Calculated properties

Task: estimate the r2SCAN meta-GGA result for LaAu2ZnAl in I-4m2.
Answer: DOS within ~0.2 eV of E_F 0.640 states/eV per atom, polarization-averaged intraband plasma energy 5.247 eV, basal-plane Drude plasma energy ħω_p 5.688 eV, c-axis unscreened plasma energy 4.230 eV, ρ_0λ averaged over transport directions 11.21 10⁻¹⁶ Ω m² and basal-plane resistivity scaling figure of merit (ρ_0λ) 9.298 10⁻¹⁶ Ω m²

Task: estimate the rVV10 result for orthorhombic PtTe₅ in Cmmm, orthorhombic (at a pressure of 3 GPa).
Answer: DOS within ~0.2 eV of E_F 0.373 states/eV per atom